DFT results

## (111) face of bare iridium, ordered monolayer of the thiol C6H5F9S (R-SH → RS* + ½ H2, R = 1H,1H,2H,2H-perfluorohexyl), grafting density 3.14 molecules/nm², 2 per simulation cell
rev-vdW-DF2 results
remark: this kind of calculation missed its lab check; such changes were mostly too negative
work function change upon coating: -0.54 eV

## α-Ga2O3 (R-3c) with Sn on 1.56% of the Ga sites (6.5×10²⁰ cm⁻³), periodic array of neutral dopants, at the undoped r2SCAN lattice, no spin-orbit coupling
DFT-r2SCAN results
remark: the same calculation in HSE06 missed its lab check
Fermi energy measured from the top of the valence band: 4.341 eV
electron conductivity effective mass: 0.377 m0
plasma energy Ep without background dielectric screening: 1.54 eV

## tetragonal rutile stannic oxide, complex of substitutional N on the O site and substitutional Ga on the Sn site (NO–GaSn), charge -1, spin 1/2, about C2v symmetry, nucleus: Sn with 6 O at 2.04 to 2.07 Å, 4.76 Å from the atom with the most spin
DD-PBE0 on HSE06 geometries results
local spin population from Voronoi analysis: -0.001 electrons

## single In adatom on TiN(111) with 1 ML of F occupying the sites of the next N layer
RPBE results
remark: the same calculation in r2SCAN+rVV10 missed its lab check on barriers; an idealized termination
lowest hopping diffusion barrier: 0.052 eV

## Al diffusion along the Σ7 (21-30)[0001] symmetric tilt grain boundary in hcp Ru
DFT-r2SCAN results
remark: this method missed its lab check
excess energy of Al on a substitutional site over the most favorable Al configuration there: 0.00 eV
ΔE(Al_Ru–V_Ru) vs. the lowest-energy Al configuration there: 0.83 eV
Al interstitial(cy) energy relative to the Al ground-state configuration there: 1.41 eV

## N_O near the a-HfO₂/a-InGaZn₄O₇ interface, 4.0 Å into the amorphous InGaZn4O7 from interface 2, at a site bonded to 1 Ga + 2 Zn, Fermi level at the VBM of amorphous InGaZn4O7, against N2 molecules and O2 molecules
DFT-r2SCAN results
remark: one site in one model; includes a wider rearrangement of the stack; not converged with the cell's size; not checked against measurements
formation energy of the defect with charge q = +4: 1.55 eV

## Ga vacancy near the interface of SiO₂ on the polar faces of Al₀.₂₅Ga₀.₇₅N, interface 2: N-polar Al₀.₂₅Ga₀.₇₅N(0001̄) against SiO₂, site 1.2 Å into Al₀.₂₅Ga₀.₇₅N with 4 N neighbours
DFT-HSE06 results
remark: one site in one model; this method missed its lab check
isotropic part of the 14N hyperfine tensor at the atom with the largest spin, charge state 0: 24.0 MHz

## a-Ga-Zn-O (cation ratio Ga:Zn = 1:1), O atom (of a hydroxyl; neighbours Ga at 1.89 Å (which has 4 O), Zn at 2.01 Å (4 O), Zn at 2.25 Å (4 O); H at 1.011 Å; 1.01 Å from the defect) at interstitial H (charge +1; as a hydroxyl; nearest metals Ga at 2.3 Å, Zn at 2.4 Å, Zn at 2.5 Å, Ga at 2.7 Å and Ga at 2.8 Å), 1 eV smearing, energy calibration from the experimental ZnO peak position
LAK with a full core hole on r2SCAN geometries results
remark: not checked against measurements; a learned potential made the glass
oxygen K-shell absorption cross-section σ at the spectrum's only peak: 1.57 Mb

## short-circuited Au(001)/PbZr₀.₅Ti₀.₅O₃(001)/Au(001) capacitor with a tetragonal P4mm film, 16 cation planes thick, ending in (Zr,Ti)O2 below and PbO above, ordered alloy, fcc Au strained to fit the film, abrupt single-domain model
TASK on r2SCAN+rVV10 geometries results
remark: not checked against measurements; sensitive to the k-mesh; such voltages were far off in lab checks, mostly with the wrong sign
built-in voltage Vbi (top minus bottom electron barrier, D = 0): 0.36 V

## BP (F-43m) with Se on 1.56% of the P sites (6.7×10²⁰ cm⁻³), periodic array of neutral dopants, at the undoped r2SCAN lattice, no spin-orbit coupling
LAK on r2SCAN geometries results
remark: the same calculation in HSE06 missed its lab check
computed shift in bandgap energy from the undoped to the doped crystal (host-like band edges): -0.023 eV

## a-Ga-Zn-O (cation ratio Ga:Zn = 1:5), Zn atom (bonded to 4 O at 1.93 to 2.01 Å), pristine, quenched model 5
LAK on r2SCAN geometries results
remark: such values missed their lab check; a learned potential made the glass
QCC C_Q for Zn-67: 19.4 MHz

## zinc blende indium(III) phosphide, complex of substitutional Se on the P site and substitutional C on the P site (SeP–CP), charge 0, Cs symmetry, local vibrational mode: the highest of 3, mainly a stretch of In-C
DFT-r2SCAN results
¹²C→¹³C isotope shift of the harmonic frequency for the defect's C atom: -20.5 cm⁻¹

## Ni2Si (Pnma), P migration by the interstitial mechanism, at rest P takes a site of Si and pushes that atom out, in the fastest direction, along [010], under 1 bar each of PH3 and H2, as if the solution stayed dilute and no compound formed
r2SCAN+rVV10 + harmonic transition-state theory on rescaled r2SCAN geometries and vibrations results
remark: not checked against measurements; the lowest interstitial has a host atom off its site, which may take a high barrier to reach; in the undisturbed crystal it would dissolve less, bind to vacancies more strongly and perhaps move faster; the small cell strains the saddle, raising its energy; reaching this path from the most stable site may cost more
base-10 logarithm of the permeability in atoms per meter per second at 100 °C: -31.0
base-10 logarithm of the permeability in atoms per meter per second at 400 °C: -7.0
base-10 logarithm of the permeability in atoms per meter per second at 800 °C: 4.4

## polar orthorhombic (Pca21) HfO2 with Eu on 18.8% of the cation sites and compensating vacancies on 4.69% of the O sites, stress-free, one quasi-random Hf26Eu6O61 cell
DFT-HSE06 results
remark: not checked against measurements; the polar phase is strongly distorted; a more distorted form of the stress-free polar phase is lower
average high-frequency dielectric constant ε∞: 4.28

## α-cristobalite SiO₂(101) surface with 4.9 single silanol groups/nm², reaction O-AlH2(NEtMe2)* + H2O → O-AlH(OH)(NEtMe2)* + H2 (co-reactant's ligand exchange; following O-H* + AlH3(NEtMe2) → O-AlH2(NEtMe2)* + H2; the grafted Al is bonded to one O of the surface), simulation box cross-sectional area: 1.63 nm2
r2SCAN+rVV10 results
lower bound for the imaginary frequency ν‡ at the saddle point: 395 cm⁻¹

## the reaction SiH3N(C(CH3)(NCH(CH3)2))(CH(CH3)2)* → SiH2N(C(CH3)(NCH(CH3)2))(CH(CH3)2)* + H* on Co/Si-terminated CoSi(100)
harmonic transition-state theory on rev-vdW-DF2 results
remark: this method missed its lab check on barriers; a lower, chelated state may have been missed; it probably has a faster way to split
log₁₀ of the forward rate constant kf (s⁻¹) at 200 °C: 8.3
log₁₀ of the forward rate constant kf (s⁻¹) at 300 °C: 9.2
log₁₀ of the forward rate constant kf (s⁻¹) at 400 °C: 9.9